Formula & Symmetry & Case & Theory & Remark & Maximum spin magnetic moment on a single atom [Bohr magnetons] \\
\hline
FeMnVO6 & P42nm & - & PBE+U & - & 4.270 \\
CsRb2NiF5 & P4/mbm & - & PBE+U & - & 1.780 \\
B2 TiCu & - & - & r2SCAN & - & 0.669 \\
VOTe & Cmmm & - & PBE & doubtful & 1.481 \\
La8Ni2Cr2O17 & C2 & - & PBE+U & - & 2.930 \\
K2CrMnF8 & P21/c & - & r2SCAN & - & 3.750 \\
VCr2AlO6 & R3 & - & PW91 & not the ground state & 2.895 \\
Gd4PtGa12 & Im-3m & - & PBE+U & - & 6.930 \\
InVAs2I2 & Cm & - & SCAN & - & 1.183 \\
CaHgFe4O8 & R3m & - & PBE+U & - & 4.088 \\
AgCrSSe & R3m & +0.5% axial strain in the [0001] direction & LDA & - & 3.178 \\
Ca2FeTaO6 & P4/mmm & - & PBE & doubtful & 2.782 \\